Calculated properties

amorphous InGaZnO4, O atom (neighbours Ga at 1.84 Å (which has 4 O), Zn at 2.00 Å (4 O), In at 2.09 Å (4 O); 2.84 Å from the defect) at an O vacancy (charge +1; the missing O was bonded to 2 In and 1 Ga; nearest metals In at 1.7 Å, Ga at 1.9 Å, In at 2.3 Å, Ga at 3.7 Å and Ga at 3.7 Å)
functional: r2SCAN
remark: not checked against measurements; a learned potential made the glass; this form is never the stable one in HSE06
¹⁷O isotropic hyperfine coupling constant: -18.2 MHz
oxygen-17 principal hyperfine parameter A of smallest magnitude: -9.4 MHz
¹⁷O hyperfine tensor eigenvalue of second-largest magnitude: -9.7 MHz
¹⁷O HFC tensor principal value of greatest magnitude: -35.4 MHz

titanium–gallium neutral-atom pair in isolation, lowest state identified, spin-unrestricted SCF
functional: scalar-relativistic r2SCAN
net number of unpaired electrons at 0.25 Å: 3
net number of unpaired electrons at 0.3 Å: 3
net number of unpaired electrons at 0.35 Å: 3
net number of unpaired electrons at 0.4 Å: 1
net number of unpaired electrons at 0.45 Å: 3
net number of unpaired electrons at 0.5 Å: 3

ScCl2* → ScCl* + Cl* on Al/Sc-terminated Al3Sc(111)
functional: harmonic transition-state theory on optB88-vdW//rev-vdW-DF2
remark: the same calculation in rev-vdW-DF2 missed its lab check on barriers
200 °C forward rate constant, log10(k/s⁻¹): 3.2
300 °C forward rate constant, log10(k/s⁻¹): 4.9
400 °C forward rate constant, log10(k/s⁻¹): 6.0
log10 of the reverse rate coefficient in s⁻¹ per surface site at 300 °C, for unit coverages of the reacting species: 12.5

an isolated pair of neutral Al and Mn atoms, lowest electronic state found, relative to the separate atoms
functional: scalar-relativistic Hartree-Fock
remark: not checked against measurements
interaction energy ΔE_int at 0.45 Å: 914.5 eV
interaction energy ΔE_int at 0.5 Å: 677.5 eV
interaction energy ΔE_int at 0.6 Å: 402.0 eV
interaction energy ΔE_int at 0.7 Å: 256.2 eV
interaction energy ΔE_int at 0.8 Å: 165.8 eV
interaction energy ΔE_int at 0.9 Å: 105.1 eV

gaseous AlCl2(OMe), name: dichloro(methoxo)aluminium
functional: binary-encounter-Bethe (BEB) theory on Hartree-Fock orbitals with an ωB97M-V threshold
remark: not checked against measurements
peak electron-impact total ionization cross section (TICS): 12.8 Å²
electron energy at the ionization cross section maximum: 74 eV

the gas-phase reaction Al(C2H5)2(EtCp) → Al(C2H5)2(CH3) + cyclo[C(CH2)CHCHCHCH]
functional: RPBE//PBE0-D3(BJ)
remark: the same calculation in ωB97M-V missed its lab check on main-group barriers; a bond opens before this saddle, over an unknown barrier
single-step activation enthalpy at 298 K: 162.3 kJ/mol

α-quartz SiO2, B(i) defect, charge +2, spin 1/2, about C1 symmetry, nucleus: Si with 4 O at 1.56 to 1.71 Å and 1 B at 2.33 Å, 2.33 Å from the atom with the most spin
functional: HSE06
remark: this charge is never the stable one
net unpaired spin inside the atomic Voronoi polyhedron: 0.004 electrons
Ns↑ − Ns↓ in the atom's PAW sphere: 0.001 electrons
d contribution to the site's PAW-sphere spin magnetisation: 0.001 electrons

Cu (Fm-3m), constant hydrostatic P = 8 GPa, tension ∥ [100], other σij relaxed, σ and ε referenced to the state under P alone
functional: r2SCAN
remark: past the first instability in r2SCAN
true stress at 10% tensile strain: 12.4 GPa
true stress at 12.5% tensile strain: 15.9 GPa
true stress at 15% tensile strain: 19.4 GPa
true stress at 17.5% tensile strain: 22.6 GPa
true stress at 20% tensile strain: 25.6 GPa
true stress at 22.5% tensile strain: 28.1 GPa

rhombohedral LaAlO3 (R-3c), H(i) defect, minimum-energy configuration at every charge state
functional: HSE06
remark: rough, as the host's stress is far from linear; not checked against measurements
lowest of the three principal elastic dipole components, charge -1, Fermi level pinned to the VBM (positive = lattice dilation): -3.7 eV
elastic dipole tensor, middle principal component, q = -1, EF at VBM, positive if the defect expands the lattice: 12.9 eV
highest principal component of the elastic dipole tensor, P_max (charge state -1, Fermi level at the valence band maximum, positive for expansion of the host): 15.0 eV

an isolated pair of neutral Ca and Co atoms, lowest electronic state found, relative to the separate atoms
functional: scalar-relativistic PBE0
remark: not checked against measurements
interaction energy ΔE_int at 1.8 Å: 0.770 eV
interaction energy ΔE_int at 2 Å: 0.167 eV

clean Ru(0001) surface, O atom (in C5H7O2; bonded to C, and to Ru of the surface; O-C 1.31 Å, O-surface Ru 2.03 Å) of the adsorbed product of the step Cu(acac)2 → Cu(acac)* + acac*, 0.99 nm⁻² coverage
functional: PBEsol ΔSCF on r2SCAN+rVV10 geometries
remark: its lab check passed, but had no case like this; the product may have lower forms
O 1s core-level binding energy relative to EF (calibrated against one experimental peak): 530.69 eV

bare TiN(100) surface, reaction HfCp2Me2 → C12H15Hf* + H* (by C-H scission, with the H going to the surface's N; HfCp2Me2 = bis(cyclopentadienyl)dimethylhafnium), 1.16 nm² surface unit cell
functional: r2SCAN+rVV10
remark: this method missed its lab check on barriers
barrier height measured from the adsorbed state: 0.97 eV
ΔE‡ relative to the separated reactants: -0.03 eV

bare W(110), MoCl5 adsorbed on a full inhibitor layer of acetic acid (bound by AcOH → C2H3O2* + ½ H2; 7.4 per nm²), less one molecule per cell,, 1.48 nm² cell, gas at 10 Pa
functional: transition-state theory on r2SCAN+rVV10
remark: not checked against measurements; each molecule is taken to wait as the bound ion; the adsorbed precursor is ionized, so this holds only at about one per cell; with estimated vibrations
log10(equilibrium coverage) of the molecularly adsorbed species at 400 °C, as a fraction of sites and with reactions neglected: 0.0

the gas-phase dissociation RuCp(SiH3)(CO) → RuCp(SiH3) + CO
functional: B2GP-PLYP-D3(BJ)//ωB97X-D3(BJ)
remark: not checked against measurements
BDE at 0 K: 3.21 eV

the gas-phase ligand exchange MoF6 + AlH(CH3)2 → MoHF5 + Al(CH3)2F
functional: ωB97M-V//ωB97X-D3(BJ)
Eckart transmission coefficient for the highest-energy transition state at 100 °C: 1
Eckart transmission coefficient for the highest-energy transition state at 200 °C: 1
Eckart transmission coefficient for the highest-energy transition state at 300 °C: 1
Eckart transmission coefficient for the highest-energy transition state at 400 °C: 1

S substituting for Al at the Σ5 (210)[001] symmetric tilt grain boundary in CsCl-type RuAl, substituting on the most compressed Al site, one solute atom per 1.19 nm²
functional: r2SCAN
remark: not checked against measurements
solute binding energy relative to a substitutional site in bulk RuAl, negative if bound: -1.03 eV